Simulation summary

1. CuZrF6 (space group C2/m): mBEEF (remark: doubtful) effective mass of electrons 1.65 m₀
2. TlHF2 (space group I4/mcm): PBEsol effective mass of electrons 0.35 m₀
3. SbSeCl (space group P21/m): PBEsol+D3(BJ) effective mass of electrons 0.29 m₀
4. MgPb3S4 (space group R-3m): r2SCAN+rVV10+SOC (remark: doubtful: the gap is so narrow that the bands may be inverted) effective mass of electrons 0.31 m₀
5. Bi2Sb4SeTe8 (space group C2/m), 2D slab, thickness 1 layer: rVV10 effective mass of electrons 0.09 m₀
6. Ba3Sr2SnS6 (space group C2): PBEsol (remark: doubtful) effective mass of electrons 0.45 m₀
7. Ga6In2As7Sb (space group Cm): r2SCAN effective mass of electrons 0.03 m₀
8. LiScI4 (space group C2/m): LDA (VWN) (remark: doubtful) effective mass of electrons 1.18 m₀
9. Li6TaBiO8 (space group Fmm2): PBEsol effective mass of electrons 0.96 m₀
10. Cu4InGaAl2S8 (space group Amm2): PBEsol effective mass of electrons 0.16 m₀
11. Na2ThF6 (space group P-31m): PBEsol effective mass of electrons 0.58 m₀
12. CaLaCuTe3 (space group P21/m): HSE03 effective mass of electrons 0.40 m₀
13. InGaS2 (space group C2/c): r2SCAN-L effective mass of electrons 0.32 m₀
14. CaZnTeO5 (space group C2/c): PBEsol effective mass of electrons 0.36 m₀
15. MgHgSi2P4 (space group I-4): r2SCAN effective mass of electrons 0.27 m₀
16. Cs2Hg2Br2I3Cl (space group Pm): r2SCAN effective mass of electrons 0.64 m₀
17. ScInAl2N4 (space group C2/m): HSE06 effective mass of electrons 0.54 m₀
18. Rb2NiSb2 (space group Cmcm): HISS+SOC effective mass of electrons 0.29 m₀
19. Sn2PtS5Se (space group Cm): HSE06+D3(BJ) effective mass of electrons 0.73 m₀
20. Zr2TiPt2NiGe3 (space group Imm2): r2SCAN effective mass of electrons 1.00 m₀
21. SrCuO4 (space group P-1): r2SCAN (remark: doubtful) effective mass of electrons 1.45 m₀
22. KNa7O4 (space group P3m1): PBEsol effective mass of electrons 0.28 m₀
23. H3OBr (space group R3m): rVV10 effective mass of electrons 0.34 m₀
24. Pb2SO5 (space group C2/m): r2SCAN effective mass of electrons 0.59 m₀